r²SCAN on r²SCAN+rVV10 geometries gives a Ru atom (bonded to 5 C, and to 2 Cu of the surface) of intact adsorbed tricarbonyl(1,3-cyclohexadiene)ruthenium on pristine copper (111) substrate (adsorbate coverage of 1.14 per nm²) (remark: partly dissociated, with a bond stretched by over 18%; at best metastable, as a reacted form is lower) an initial-state Bader charge of Ru (no core hole) of 0.47 e, a final-state partial charge on Ru from Bader analysis, including the charge of the core hole of 0.14 e and a core-hole-induced increase in the adsorbate's Bader electron count (overestimates CT) of 0.93.
PBEsol on r²SCAN+rVV10 geometries gives a Pca2_1 ZrO2 (001) slab in vacuum (6 cation layers) (c polar, 53 Å² 1×2 cell, 2 × (OH⁻ on the P+ surface, H⁺ on the P− surface), 1 Ca replacing Zr in the outermost cation layer at P−, 1 oxygen vacancy per cell) (remark: the same calculation in r2SCAN+rVV10 missed its lab check; includes a lasting rearrangement of the host; includes a rearrangement of a face with the dopants in the middle) an E(Ca at site) − E(Ca at mid-film), negative if favorable of -0.707 eV per Ca.
r²SCAN-D4//ωB97X-D3(BJ) predicts that the homogeneous gas-phase protolytic reaction between SiH2(CH3)2 and H2 producing SiH3CH3 and CH4 (remark: the same calculation in ωB97M-V missed its lab check on activation energies) has an activation enthalpy ΔH‡ at 298 K for the singlet pathway from isolated reactants of 281.2 kJ/mol.
r²SCAN + transition-state theory gives oxygen vacancy (V_O) in low-density amorphous InGaZnO4 (ρ = 5.24 g/cm³) (168-atom model no. 3) (remark: a learned potential made the glass; not checked against measurements; corrected for the glass's own relaxation) an Arrhenius activation energy of the defect diffusivity (q = +2, 100–400 °C) of 1.42 eV and a log₁₀(D₀ / cm² s⁻¹) for charge state +2, 100–400 °C of -0.3.
r²SCAN predicts that a free-standing 1.09 nm thick (112) film of NbP in I41md (10 atomic layers, unlike faces with the top one Nb-terminated, with 3.4 F atoms/nm² adsorbed in an ordered layer on the top face, 300 K, current along [11-1]) (remark: not checked against measurements; magnetic here, unlike the bulk, perhaps spuriously; functionals differ widely on its moments) has a width-normalized ballistic conductance at ΔEF = -0.2 eV of 1.90 G₀/nm, a width-normalized ballistic conductance at ΔEF = -0.1 eV of 2.09 G₀/nm, a width-normalized ballistic conductance at ΔEF = +0.1 eV of 2.03 G₀/nm and a width-normalized ballistic conductance at ΔEF = +0.2 eV of 2.55 G₀/nm.
HSE06 predicts that the V_N–H_i complex in c-BN (charge +1, spin 1/2, about C3v symmetry, nucleus: B with 4 N at 1.55 to 1.56 Å, 3.51 Å from the atom with the most spin, mean of 3 alike) (remark: in a test radical the isotropic part was over 25% off the all-electron value) has a smallest-magnitude ¹¹B A-tensor principal component of 5.60 MHz, a ¹¹B principal hyperfine component A2 (intermediate in magnitude) of 5.77 MHz, a principal ¹¹B hyperfine coupling constant with the largest absolute value of 8.67 MHz and a core polarisation term of the ¹¹B isotropic HFCC of -0.74 MHz.
r²SCAN+rVV10 on rev-vdW-DF2 geometries gives an ordered monolayer of the amine C10H6F17N (R-NH2 → RNH2*, R = 1H,1H,2H,2H-perfluorodecyl) on bare CoSi2(111), ending in a Si-Co-Si trilayer (molecules packed at 2.73 per nm², 1 to a cell) (remark: not checked against measurements) a ΔE_rxn per molecule (vs uncoated surface + gas, negative if favourable) of -1.90 eV and a substrate work function before coating of 5.34 eV.
r²SCAN gives the Ag_Zn–Si_Zn complex in wurtzite ZnO (charge +1, C1 symmetry, local vibrational mode: the 2nd highest of 5) (remark: its lab check passed, but had no case like this) an isotopic shift Δν in the harmonic approximation (³⁰Si relative to ²⁸Si at the Si atom of the defect) of -11.9 cm⁻¹.
PBEsol ΔSCF on r²SCAN+rVV10 geometries predicts that a C atom (in C3H11AlN; bonded to 3 H and N; one of 3 alike) of reacted AlH3(NMe3) (split into C3H11AlN (on Mo) and H (on Mo)) on pristine molybdenum (110) substrate (adsorbate coverage of 0.89 per nm²) (remark: its lab check passed, but had no case like this; other products may be lower; the hole is probably overscreened in this small cell; a charge-transfer final state, so the main line may lie higher) has an EB(C 1s) (EF = 0, calibrated to one experimental line) of 287.37 eV.
HSE06 on r²SCAN geometries predicts that an O atom (bonded to 4 In; 3.31 Å from the defect) at interstitial H (charge +1; as a hydroxyl; nearest metals In at 2.5 Å, In at 2.6 Å, Zn at 2.6 Å, In at 2.7 Å and Zn at 2.7 Å) in amorphous In-Ga-Zn-O (In:Ga:Zn = 5:1:3) (remark: such values missed their lab check; a learned potential made the glass) has an electric quadrupole coupling constant C_Q of the O-17 nucleus of -1.68 MHz.
PBEsol on HSE06 geometries predicts that the Ti_Hf–H_i complex in ferroelectric orthorhombic HfO2 (charge +2, spin 1/2, about C1 symmetry, nucleus: Ti with 7 O at 1.89 to 2.43 Å and 1 H at 2.33 Å, part of the defect, 2.07 Å from the atom with the most spin) (remark: not checked against measurements; the electron may be partly the host's own) has a CQ(⁴⁷Ti) of 38.7 MHz.
ωB97M-V/SMD//B3LYP-D4 predicts that the second transition state in the aqueous oxidation of the Si-Si bond of Si(SiH3)3-SiH3 (a cluster model of silicon) by H2O2 with NH3 (3 further explicit waters, etchant at 1 mol/L, its parts already together, multistep oxidation; at this point: Si-O forms, Si-Si breaks and O-O breaks) has a Si(central)–Si(leaving) Wiberg index of 0.69, an IAO partial charge of the central Si of -0.20 e, an intrinsic atomic orbital (IAO) charge of the departing silicon of 0.66 e and a WBI of the forming Si–O bond of 0.16.
DD-PBE0 predicts that an interstitial O2 molecule in 2:1:3 amorphous In-Ga-Zn oxide (ratio In:Ga:Zn) (void-adjacent site, where it sits as a triplet O2 molecule at charge 0, O–Zn bonds of 2.28 and 2.19 Å) (remark: a learned potential made the glass; not checked against measurements, and a related check on crystals missed; one site in one model) has an Ec − ε(−2/−1) of 0.83 eV.
HSE06 ΔSCF on r²SCAN+rVV10 geometries gives an O atom (in C3H9O4Si; bonded to O and Si; accepting an H bond from O) of the adsorbed product of the step O-SiHMe(OEt)* + O3 → O-SiMe(OEt)(OOOH)* (earlier: SiHMe(OEt)2 binds at O-H and loses OEt as EtOH) on α-cristobalite SiO2(101) with 4.9 single silanols per nm² (coverage 0.61 per nm²) (remark: its lab check passed, but had no case like this; the product may have lower forms; less sure, as electrons probably drifted into a level that the hole pulls down) an O 1s binding energy (referenced to the vacuum level of the adsorbate-free surface, calibrated to one measured line) of 538.91 eV and a binding energy offset of the oxygen 1s photoemission peak from the substrate's own peak of 0.96 eV.
HSE06+rVV10 on r²SCAN+rVV10 geometries predicts that one Ca adatom on free-standing monolayer 1T-PtSe2 with one Pt vacancy (deposited from above, final relaxed position, 47 atoms in the periodic sheet) has an E_HOMO − E_vac (atom side) of -5.77 eV and an energy of the lowest unoccupied state referenced to the atom-side vacuum level of -4.87 eV.
PW6B95-D3(BJ)//ωB97X-D3(BJ) predicts that the homogeneous gas-phase protolytic reaction between Si(OCH3)4 and CH3SH producing Si(OCH3)3(SCH3) and CH3OH has a 298 K reaction enthalpy of 55.2 kJ/mol.